DFT results

* atomic C adsorbed on Si-terminated TaSi2(10-12) precovered with 15.7 Si per nm², 1.53 nm² cell: r²SCAN+rVV10//rev-vdW-DF2 (remark: the same calculation in rev-vdW-DF2 missed its lab check on clean surfaces; the surface itself rearranges; the layer rearranges into a lower form than its reference; an adsorbed state may be short-lived; the layer has a lower arrangement that the search missed; the layer is metastable) formation energy (against CH4(g) and H2(g)) 1.95 eV
* oxygen vacancy near the SiO$_{2}$/Si(110) interface, 5.1 Å into the a-SiO$_{2}$ layer from interface 1, bonded to 2 Si, E$_{F}$ at E$_{V}$(Si), reference: O$_{2}$ molecules: r²SCAN (remark: one site in one model; not checked against measurements) formation energy (charge 0) 5.60 eV
* interstitial carbon close to the interface of nitridated SiO$_{2}$ on the polar faces of 4H-SiC, 0.6 Å into the amorphous SiO2 from interface 2, the C face, (000-1), of 4H-SiC against nitrided SiO2, bonded to 1 C + 1 O at charge +2, bonded to 1 C + 1 O + 1 Si at charge -2, Fermi level at the VBM of 4H-SiC, against graphite: HISS (remark: one site in one model; includes a wider rearrangement of the stack; not checked against measurements) formation energy (charge +1) 2.24 eV, formation energy (charge 0) 2.30 eV
* AlClI$_{3}$ on aluminum-terminated D0₂₃-structured ZrAl$_{3}$(110): RPBE//rev-vdW-DF2 (remark: the same calculation in rev-vdW-DF2 missed its lab check; some starts fell apart, so it may be short-lived) formation energy (against Al(s), HCl(g), HI(g) and H2(g)) -4.78 eV
* interstitial O near the interface of SiO2 on Si0.5Ge0.5(001) strained to Si, 0.3 Å into the amorphous SiO2 from interface 1, bonded to 2 Si at charge 0, bonded to 2 Si at charge -2, Fermi level at the VBM of Si0.5Ge0.5, against O2 molecules: r²SCAN (remark: one site in one model; not checked against measurements) formation energy (charge 0) -3.90 eV
* OC(O)CCO(ads) on Ir(100): optB88-vdW//rev-vdW-DF2 (remark: the same calculation in rev-vdW-DF2 missed its lab check) formation energy (against H2O(g), CH4(g) and H2(g)) 4.37 eV
* CoCl on Co/Si-terminated CoSi(100) with 6.8 preadsorbed CH$_{3}$ per nm², supercell area of 1.17 nm²: r²SCAN+rVV10//rev-vdW-DF2 (remark: the same calculation in rev-vdW-DF2 missed its lab check on clean surfaces; the energy of spin polarization is rev-vdW-DF2's; the layer rearranges into a higher form than its reference, and a lower one may exist; the slab's lower magnetic state isn't used) formation energy (against Co(s), HCl(g) and H2(g)) -0.54 eV, change in adsorption energy from the clean surface (positive if weaker) 0.13 eV
* Rh(cod)Cp adsorbed on Rh(211) precovered with 11.2 H per nm², 1.78 nm² cell, cod: 1,5-cyclooctadiene: RPBE//rev-vdW-DF2 (remark: the same calculation in rev-vdW-DF2 missed its lab check on clean surfaces) formation energy (against Rh(cod)Cp(g)) 0.47 eV, change in adsorption energy from the clean surface (positive if weaker) 0.29 eV